We ran HSE06 on r2SCAN+rVV10 geometries on a polar o-phase (Pca21) HfO2 (001) film with 4 layers of metal ions and vacuum on both sides (polar axis ∥ c, 1×2 cell (52 Å²), 1 O²⁻ per cell adsorbed on the (+) face and as many removed from the (−) face, signs from as-cut P) (remark: not checked against measurements; the film left that phase as it relaxed, and what it became depends on the search) and found that its excess energy per surface area (mean of both faces, relative to the crystal) is 1.527 J/m², its energy relative to the bulk monoclinic (P21/c) phase is 696.8 meV per cation and its vacuum level at the polarization's positive face minus that at its negative face is 0.30 eV.

We ran HSE06 on r2SCAN+rVV10 geometries on a free-standing (110) film of 5 cation layers cut from tetragonal (P42/nmc) Hf0.5Zr0.5O2 (indexed on a 3.6 × 3.6 × 5.2 Å cell, Hf and Zr in alternate planes, bare) (remark: not checked against measurements; the film left that phase as it relaxed, and what it became depends on the search) and found that its excess energy per surface area (mean of both faces, relative to the crystal) is 1.144 J/m², its energy relative to the bulk monoclinic (P21/c) phase is 499.2 meV per cation and its magnitude of the difference between its faces' vacuum levels is 0.08 eV.

We ran one-shot HSE06 on r2SCAN+rVV10 orbitals and geometries on a freestanding ZrO2 membrane with (201) faces and 3 cation layers, derived from the antipolar orthorhombic Pbca polymorph (Miller indices referred to a 10.1 × 5.3 × 5.1 Å cell, clean surface) (remark: not checked against measurements; the film left that phase as it relaxed, and what it became depends on the search) and found that its excess energy per surface area (mean of both faces, relative to the crystal) is 1.272 J/m² and its energy relative to the bulk monoclinic (P21/c) phase is 1051.0 meV per cation.